First-principles data

[PBEsol ΔSCF on r²SCAN+rVV10 geometries] pristine rhodium (111) substrate, F atom (bonded to C) of intact adsorbed CF, adsorption density 1.01 nm⁻² (remark: its lab check passed, but had no case like this): core-level F 1s binding energy (from the Fermi level, calibrated to one measured line) = 685.81 eV
[r²SCAN ΔSCF on r²SCAN+rVV10 geometries] α-cristobalite SiO2 (101) with silanol number α_OH = 4.9 nm⁻² (single silanols), F atom (bonded to Al; accepting 2 H bonds from O) of intact adsorbed AlMe2F, adsorption density 0.61 nm⁻² (remark: its lab check passed, but had no case like this): core-level F 1s binding energy (from the vacuum level of the adsorbate-free surface, calibrated to one measured line) = 691.17 eV
[r²SCAN ΔSCF on r²SCAN+rVV10 geometries] pristine ruthenium (0001) substrate, F atom (in F4W; bonded to W, and to Ru of the surface; one of 2 alike) of the adsorbed product of the step WF5* → WF4* + F* (earlier: WF6 dissociates at its bond to F), adsorption density 0.99 nm⁻² (remark: its lab check passed, but had no case like this; the product may have lower forms): core-level F 1s binding energy (from the Fermi level, calibrated to one measured line) = 684.65 eV
[r²SCAN ΔSCF on r²SCAN+rVV10 geometries] amorphous Si3N4 with NH2 and NH surface densities of 4.3 and 4.3 nm⁻², respectively, F atom (bonded to Si of the surface) of reacted MoF6 (split into F5Mo (on N) and F (on Si)), adsorption density 0.86 nm⁻² (remark: its lab check passed, but had no case like this; one small patch, and a learned potential made the glass; the surface is metastable, as it has a lower form; other products may be lower): core-level F 1s binding energy (from the vacuum level of the adsorbate-free surface, calibrated to one measured line) = 690.24 eV
[PBEsol ΔSCF on r²SCAN+rVV10 geometries] Si(100)-2×1 surface saturated with H–Si–Si–NH2 dimers, all oriented the same way within a row, F atom (bonded to Si of the surface; one of 3 alike) of reacted ClF3 (split into Cl (on Si) and 3 × F (on Si)), adsorption density 0.85 nm⁻² (remark: other products may be lower): core-level F 1s binding energy (from the vacuum level of the adsorbate-free surface, calibrated to one measured line) = 689.26 eV
[HSE06 ΔSCF on r²SCAN+rVV10 geometries] bare monoclinic HfO2(-111), F atom (in C4F5; bonded to C, and to Hf of the surface) of reacted hexafluorobutadiene (split into C4F5 (on Hf and O) and F (on Hf)), coverage 0.76 per nm² (remark: its lab check passed, but had no case like this; other products may be lower): core-level F 1s binding energy (from the vacuum level of the adsorbate-free surface, calibrated to one measured line) = 692.97 eV
[r²SCAN ΔSCF on r²SCAN+rVV10 geometries] Mo(110) with one threefold-site O atom per two top-layer Mo atoms (2×1 periodicity), F atom (in F5W; bonded to W, and to Mo of the surface; one of 2 alike) of the adsorbed product of the step WF6 → WF5* + F*, adsorption density 0.89 nm⁻² (remark: its lab check passed, but had no case like this; the product may have lower forms): core-level F 1s binding energy (from the Fermi level, calibrated to one measured line) = 684.36 eV
[r²SCAN ΔSCF on r²SCAN+rVV10 geometries] amorphous Al2O3 surface with F at an areal density of 7.2 atoms/nm², F atom (bonded to Al of the surface) of reacted XeF2 (split into Xe (with no bond to the surface) and 2 × F (on Al)), adsorption density 0.90 nm⁻² (remark: its lab check passed, but had no case like this; one small patch, and a learned potential made the glass; the surface is metastable, as it has a lower form; other products may be lower): core-level F 1s binding energy (from the vacuum level of the adsorbate-free surface, calibrated to one measured line) = 690.67 eV
[HSE06 ΔSCF] model 3 of the SiO2/Si(001) interface, added F atom (bonded to 1 Si at 1.61 Å; 0.5 Å into the amorphous SiO2 from the interface) at a Si dangling bond (backed by three Si, a model of the Pb1 centre) with added F (charge 0; 0.2 Å into the Si from the interface) in a stack (remark: atoms' shifts narrowly missed their lab check; one small model of the interface): core-level F 1s binding energy (from the valence band maximum of Si, calibrated to one measured line) = 684.79 eV
[PBEsol ΔSCF on r²SCAN+rVV10 geometries] bare, unpassivated (110) NiAl, F atom (bonded to Al of the surface) of reacted CF (split into C (on Al and Ni) and F (on Al)), adsorption density 1.08 nm⁻² (remark: its lab check passed, but had no case like this; other products may be lower): core-level F 1s binding energy (from the Fermi level, calibrated to one measured line) = 683.45 eV
[HSE06 ΔSCF on r²SCAN+rVV10 geometries] F-terminated rutile SnO2(110) (terminal F: 4.7 nm⁻², bridging F: 4.7 nm⁻²), surface F atom (bonded to 2 Sn; 0.8 Å below the surface's top heavy atom; one of 6 alike) (remark: its lab check passed, but had no case like this): core-level F 1s binding energy (from the vacuum level, calibrated to one measured line) = 693.47 eV
[HSE06 ΔSCF on r²SCAN+rVV10 geometries] adsorbate-free Ge(100) with buckled Ge-Ge dimers in a p(2×2) arrangement, F atom (in F2N; bonded to N; one of 2 alike) of reacted NF3 (split into F2N (on Ge) and F (on Ge)), adsorption density 0.78 nm⁻² (remark: other products may be lower; less sure, as electrons probably drifted into a level that the hole pulls down): core-level F 1s binding energy (from the vacuum level of the adsorbate-free surface, calibrated to one measured line) = 690.28 eV